Simulation summary

- VTaNa2Se4 (11-20) (P-6m2), d_slab = 3.5 Å: r2SCAN+D3(BJ)-ATM net spin moment 0.25 μB/atom
- Cs2CrF6, (110) film, about 13 Å thick: HSE12 net spin moment 0.22 μB/atom